First-principles data

Within r²SCAN, Cu$_2$CdTiS$_2$Se$_2$ [#42] (remark: without LO-TO splitting) is found to have an ω$_{max}$(Γ) of 397 cm⁻¹.
Cs$_3$La$_3$S$_3$Te$_2$Se [#8] was studied in HSE06, where its calculated minimum direct energy gap equals 2.870 eV and its directionally averaged hole effective mass (harmonic mean) equals 0.680 m₀.
Pb3HgTe4 [Cmmm] was studied in PET-MAD-S 1.6 (machine-learned potential), where its arithmetic mean of the Voigt and Reuss shear moduli equals 15.88 GPa, its Young's modulus (Voigt–Reuss–Hill average) equals 42.05 GPa, its polycrystalline Poisson's ratio ν (Hill average) equals 0.324, its aggregate compressional wave velocity V$_P$ equals 2.721 km/s, its transverse wave speed c$_T$ in a polycrystalline solid equals 1.388 km/s and its θ$_D$ from the mean sound velocity equals 143.6 K.
Within vdW-DF3-opt1, H5NBr2 [Imm2] is found to have a volume of 15 Å3/atom.
Within MACE-MPA-0 (machine-learned potential), Pt$_2$AuCu [#123] is found to have an elastic modulus C$_{44}$ of 64.50 GPa, a polycrystalline Poisson's ratio ν (Hill average) of 0.375, an aggregate compressional wave velocity V$_P$ of 3.682 km/s, a transverse wave speed c$_T$ in a polycrystalline solid of 1.648 km/s and a θ$_D$ from the mean sound velocity of 222.8 K.
ordered CsSnBr$_{1.25}$Cl$_{1.75}$ [#6] was studied in HSE06, where its formation enthalpy equals -1.4 eV atom⁻¹.
Within PET-MAD-S 1.6 (machine-learned potential), Hf$_2$PdGa [#225] is found to have a frequency of the lowest Γ-point optical mode (negative values denote imaginary frequencies) of 59.41 cm⁻¹.
Within LDA, Mo$_2$Al [#63] is found to have a volume of 15 Å3/atom.
Within MACE-MPA-0 (machine-learned potential), LaTiBiO$_6$ [#149] is found to have a frequency of the lowest Γ-point optical mode (negative values denote imaginary frequencies) of 62.21 cm⁻¹.
TiV$_2$MoO$_6$ [#146] was studied in r2SCAN+SOC (remark: doubtful), where its magnetic moment per atom equals 0.2 μB per atom.
Within PET-OMat-S (machine-learned potential), YPd$_2$Al$_3$ [#191] (-1.5% biaxial strain in the (10-10) plane) is found to have a volume of 17 Å3/atom.
Mg3Zn3S2Te3Se [Cm] was studied in r²SCAN (remark: without LO-TO splitting), where its ω$_{max}$(Γ) equals 330 cm⁻¹.